First-principles data

* Mo(110) under 3% of biaxial compression: RPBE workfunction 4.56 eV
* tantalum [Im$\bar{3}$m, no. 229], (210) face, off-cut from (110), not reconstructed: RPBE on rescaled PBEsol geometries (remark: not checked against measurements) workfunction 3.95 eV; vs observed: Ta (Im-3m): work function = 4.13 eV (average value)
* Rh(111) with Pd on 1/4 of the lattice sites of the first layer: DFT-PBEsol (remark: the added element's arrangement is assumed) workfunction 5.28 eV
* one-atom-thick Rh film lattice-matched to Cu(111): DFT-PBEsol (remark: the added element's arrangement is assumed) workfunction 5.51 eV
* palladium silicide [P$\bar{6}$2m, no. 189], (0001) face, outer planes as cut: Pd3Si2/Pd3Si/Pd3Si2/Pd3Si at depths of 0.0/1.7/3.5/5.2 Å: rev-vdW-DF2 (remark: not checked against measurements) workfunction 4.70 eV; vs observed: Pd2Si (P-62m): work function = 5.1 eV
* cobalt monosilicide [P2$_1$3, no. 198], (100) face, outer planes as cut: Co/Si/CoSi/Co at depths of 0.0/0.1/0.9/2.2 Å: RPBE//rev-vdW-DF2 (remark: not checked against measurements) workfunction 4.45 eV; vs observed: CoSi (P213): work function = 4.87 eV (polycrystal)
* TiN [Fm-3m], (335) surface, unreconstructed, vicinal to N-ended (111), second lowest-energy edge termination in PBEsol at midway chemical potentials, whose least coordinated atom is Ti with 3 neighbours, with 1.3 fewer N atoms per period than the crystal and its terraces would have: r2SCAN+rVV10 on rescaled PBEsol geometries (remark: not checked against measurements; run without spin, though a magnetic state lies lower) workfunction 4.54 eV; vs observed: TiN (Fm-3m): work function = 4.7 eV
* pentatitanium trisilicide [P6$_3$/mcm, no. 193], (10$\bar{1}$0) face, outer planes as cut: Ti2/Ti2/Ti2Si2/Ti2 at depths of 0.0/0.5/2.2/3.8 Å: RPBE//rev-vdW-DF2 (remark: not checked against measurements) workfunction 3.76 eV; vs observed: Ti5Si3 (P63/mcm): work function = 3.71 eV
* cobalt disilicide, (335) face, fluorite-type, no reconstruction, stoichiometric stepped surface with (111) terraces ending in a full Si-Co-Si layer, edge termination ranked second in stability by PBEsol at the midpoint of the chemical potential range, minimum coordination number 5 (on Si): r2SCAN+rVV10 on rescaled PBEsol geometries (remark: not checked against measurements) workfunction 5.01 eV
* two layers of pseudomorphic Re on Ru(0001): RPBE (remark: the added element's arrangement is assumed) workfunction 4.96 eV
* bare Co(0001): r2SCAN+rVV10 workfunction 5.10 eV
* trimolybdenum silicide [Pm$\bar{3}$n, no. 223], (110) face, outer planes as cut: Mo2/Mo2/Si2/Mo2 at depths of 0.0/0.9/1.7/2.6 Å: rev-vdW-DF2 (remark: not checked against measurements) workfunction 4.84 eV